DFT results

| formula | symmetry | method | result |
|---|---|---|---|
| orthorhombic InTi₂F₈ | Immm | r2SCAN+U | states at the Fermi level per eV per atom of its element (In 5s) 0.004; states at the Fermi level per eV per atom of its element (In 5p) 0.024; states at the Fermi level per eV per atom of its element (Ti 3d) 0.75; states at the Fermi level per eV per atom of its element (F 2p) 0.030 |
| orthorhombic Sr₂RhZn | Amm2 | DFT (r2SCAN) | states at the Fermi level per eV per atom of its element (Sr 4d) 0.38; states at the Fermi level per eV per atom of its element (Rh 4d) 0.40; states at the Fermi level per eV per atom of its element (Zn 3d) 0.008 |
| monoclinic La₄BCl₄ | C2/m | r2SCAN+rVV10 | states at the Fermi level per eV per atom of its element (La 5d) 0.74; states at the Fermi level per eV per atom of its element (La 4f) 0.089; states at the Fermi level per eV per atom of its element (B 2p) 0.16; states at the Fermi level per eV per atom of its element (Cl 3p) 0.038 |
| tetragonal EuYb₂SbBr₃ | P4/mmm | r2SCAN+rVV10 | states at the Fermi level per eV per atom of its element (Br 4p) 0.001 |
| orthorhombic Mo₂Rh₅Ir | Amm2 | DFT (r2SCAN) | states at the Fermi level per eV per atom of its element (Mo 4d) 0.68; states at the Fermi level per eV per atom of its element (Rh 4d) 0.78; states at the Fermi level per eV per atom of its element (Ir 5d) 0.64 |
| rhombohedral AuGaSn₂ | R3m | DFT (r2SCAN) | states at the Fermi level per eV per atom of its element (Au 5d) 0.099; states at the Fermi level per eV per atom of its element (Ga 4s) 0.096; states at the Fermi level per eV per atom of its element (Ga 4p) 0.33; states at the Fermi level per eV per atom of its element (Sn 5s) 0.083; states at the Fermi level per eV per atom of its element (Sn 5p) 0.41 |
| ScIr2Zn | P4/mmm | DFT (r2SCAN) | states at the Fermi level per eV per atom of its element (Sc 3d) 0.31; states at the Fermi level per eV per atom of its element (Ir 5d) 0.71; states at the Fermi level per eV per atom of its element (Zn 3d) 0.016 |
| monoclinic HfNb₃Mn₈ | Cm | DFT (r2SCAN) | states at the Fermi level per eV per atom of its element (Hf 5d) 0.67; states at the Fermi level per eV per atom of its element (Nb 4d) 1.09; states at the Fermi level per eV per atom of its element (Mn 3d) 0.51 |
| Y4AgTe3 | Cmmm | r2SCAN+rVV10 | states at the Fermi level per eV per atom of its element (Ag 4d) 0.049; states at the Fermi level per eV per atom of its element (Y 4d) 1.03; states at the Fermi level per eV per atom of its element (Te 5s) 0.006; states at the Fermi level per eV per atom of its element (Te 5p) 0.10 |
| monoclinic Mg₇Zn₂In₂ | C2/m | DFT (r2SCAN) | states at the Fermi level per eV per atom of its element (Zn 3d) 0.007; states at the Fermi level per eV per atom of its element (In 5s) 0.11; states at the Fermi level per eV per atom of its element (In 5p) 0.50 |
| cubic Ta₃Co₃C | Fd-3m | DFT (r2SCAN) | states at the Fermi level per eV per atom of its element (Ta 5d) 0.91; states at the Fermi level per eV per atom of its element (Co 3d) 1.07; states at the Fermi level per eV per atom of its element (C 2p) 0.10 |
| tetragonal AgGa₅Sn | P4/mmm | DFT (r2SCAN) | states at the Fermi level per eV per atom of its element (Ag 4d) 0.090; states at the Fermi level per eV per atom of its element (Ga 4s) 0.14; states at the Fermi level per eV per atom of its element (Ga 4p) 0.30; states at the Fermi level per eV per atom of its element (Sn 5s) 0.10; states at the Fermi level per eV per atom of its element (Sn 5p) 0.40 |
| triclinic Mo₂Al₁₃ | P-1 | DFT (r2SCAN) | states at the Fermi level per eV per atom of its element (Mo 4d) 0.51; states at the Fermi level per eV per atom of its element (Al 3p) 0.14 |
| monoclinic TaVSe₄ | C2/m | r2SCAN+rVV10 | states at the Fermi level per eV per atom of its element (Ta 5d) 0.22; states at the Fermi level per eV per atom of its element (V 3d) 0.50; states at the Fermi level per eV per atom of its element (Se 4p) 0.097 |
| monoclinic Ba₂LaHfO₆ | C2/m | DFT (r2SCAN) | states at the Fermi level per eV per atom of its element (Ba 5d) 0.049; states at the Fermi level per eV per atom of its element (La 5d) 0.029; states at the Fermi level per eV per atom of its element (La 4f) 0.10; states at the Fermi level per eV per atom of its element (Hf 5d) 0.016; states at the Fermi level per eV per atom of its element (O 2p) 0.98 |
| orthorhombic YScNi₁₀ | Pmmm | DFT (r2SCAN) | states at the Fermi level per eV per atom of its element (Y 4d) 0.25; states at the Fermi level per eV per atom of its element (Sc 3d) 0.28; states at the Fermi level per eV per atom of its element (Ni 3d) 0.69 |
| orthorhombic YCo₂RhSi₂ | Imma | DFT (r2SCAN) | states at the Fermi level per eV per atom of its element (Y 4d) 0.19; states at the Fermi level per eV per atom of its element (Co 3d) 0.22; states at the Fermi level per eV per atom of its element (Rh 4d) 0.18; states at the Fermi level per eV per atom of its element (Si 3p) 0.072 |
| La2FeNiGe4 | Amm2 | DFT (r2SCAN) | states at the Fermi level per eV per atom of its element (La 5d) 0.37; states at the Fermi level per eV per atom of its element (La 4f) 0.069; states at the Fermi level per eV per atom of its element (Fe 3d) 0.66; states at the Fermi level per eV per atom of its element (Ni 3d) 0.50; states at the Fermi level per eV per atom of its element (Ge 4s) 0.042; states at the Fermi level per eV per atom of its element (Ge 4p) 0.18 |
| tetragonal LiY₄S₅ | I4/m | DFT (r2SCAN) | states at the Fermi level per eV per atom of its element (Y 4d) 0.61; states at the Fermi level per eV per atom of its element (S 3p) 0.057 |
| tetragonal Ti₅Si₂Sb | I4/mcm | DFT (r2SCAN) | states at the Fermi level per eV per atom of its element (Ti 3d) 1.19; states at the Fermi level per eV per atom of its element (Si 3p) 0.083; states at the Fermi level per eV per atom of its element (Sb 5s) 0.012; states at the Fermi level per eV per atom of its element (Sb 5p) 0.056 |
| monoclinic Ti₄NbMn | C2/m | DFT (r2SCAN) | states at the Fermi level per eV per atom of its element (Ti 3d) 0.75; states at the Fermi level per eV per atom of its element (Nb 4d) 0.70; states at the Fermi level per eV per atom of its element (Mn 3d) 0.32 |
| tetragonal MnFe₄ | I4/m | DFT (r2SCAN) | states at the Fermi level per eV per atom of its element (Mn 3d) 0.50; states at the Fermi level per eV per atom of its element (Fe 3d) 0.66 |
| tetragonal Er₂Ti₃Si₄ | P4₁2₁2 | DFT (r2SCAN) | states at the Fermi level per eV per atom of its element (Er 5d) 0.60; states at the Fermi level per eV per atom of its element (Ti 3d) 1.19; states at the Fermi level per eV per atom of its element (Si 3p) 0.10 |
| monoclinic La₃Ni₄Cu₂ | C2/m | DFT (r2SCAN) | states at the Fermi level per eV per atom of its element (La 5d) 0.94; states at the Fermi level per eV per atom of its element (La 4f) 0.077; states at the Fermi level per eV per atom of its element (Ni 3d) 0.50; states at the Fermi level per eV per atom of its element (Cu 3d) 0.15 |
| orthorhombic Yb₂Se₃ | Fddd | r2SCAN+rVV10 | states at the Fermi level per eV per atom of its element (Yb 5d) 0.051; states at the Fermi level per eV per atom of its element (Yb 4f) 1.31; states at the Fermi level per eV per atom of its element (Se 4p) 0.29 |
| Y3Mg9Rh2 | Immm | DFT (r2SCAN) | states at the Fermi level per eV per atom of its element (Y 4d) 1.46; states at the Fermi level per eV per atom of its element (Rh 4d) 0.37 |
| hexagonal CsC₆ | P6₃/mmc | DFT (r2SCAN) | states at the Fermi level per eV per atom of its element (C 2p) 0.17 |
| tetragonal Hf₃Se₂ | I4/mmm | r2SCAN+rVV10 | states at the Fermi level per eV per atom of its element (Hf 5d) 0.43; states at the Fermi level per eV per atom of its element (Se 4p) 0.053 |
| trigonal Sc₂CH₂ | P-3m1 | DFT (r2SCAN) | states at the Fermi level per eV per atom of its element (Sc 3d) 0.21; states at the Fermi level per eV per atom of its element (C 2p) 0.034; states at the Fermi level per eV per atom of its element (H 1s) 0.012 |
| BaCo2Sn8 | Cccm | DFT (r2SCAN) | states at the Fermi level per eV per atom of its element (Ba 5d) 0.33; states at the Fermi level per eV per atom of its element (Co 3d) 0.72; states at the Fermi level per eV per atom of its element (Sn 5s) 0.064; states at the Fermi level per eV per atom of its element (Sn 5p) 0.29 |
| Ca4Pt2Ag | R-3m | DFT (r2SCAN) | states at the Fermi level per eV per atom of its element (Ca 3d) 0.26; states at the Fermi level per eV per atom of its element (Pt 5d) 0.093; states at the Fermi level per eV per atom of its element (Ag 4d) 0.011 |
| La6Cu2Al | Immm | DFT (r2SCAN) | states at the Fermi level per eV per atom of its element (La 5d) 1.33; states at the Fermi level per eV per atom of its element (La 4f) 0.14; states at the Fermi level per eV per atom of its element (Cu 3d) 0.12; states at the Fermi level per eV per atom of its element (Al 3p) 0.43 |